{"formula": "C8H26Al2N4", "sg": "P-1", "case": "at 6 GPa", "xc": "rVV10", "average electron effective mass [m_0]": 1.57}
{"formula": "ThSF2", "sg": "Pmmn, no. 59", "xc": "hybrid DFT (HSE06)", "average electron effective mass [m_0]": 1.49}